Compound  Case  Theory  Remark  Vertical level above valence band of Al0.25Ga0.75N (charge -1 to -2) [eV]  Relaxation energy after the vertical transition (charge -1 to -2) [eV]  Vertical level above valence band of Al0.25Ga0.75N (charge -2 to -1) [eV]  Relaxation energy after the vertical transition (charge -2 to -1) [eV]  Mass-weighted displacement ΔQ between the charge states (-1/-2) [amu^½ Å]
V_Ga near the Si₃N₄/Al₀.₂₅Ga₀.₇₅N interface on the polar faces of Al₀.₂₅Ga₀.₇₅N  site 3.2 Å inside Al₀.₂₅Ga₀.₇₅N from interface 1, where the metal face (0001) of Al₀.₂₅Ga₀.₇₅N meets Si₃N₄, with 4 N nearest neighbours  HSE06 hybrid DFT  one site in one model; this method missed its lab check  2.58  0.66  1.34  0.58  1.8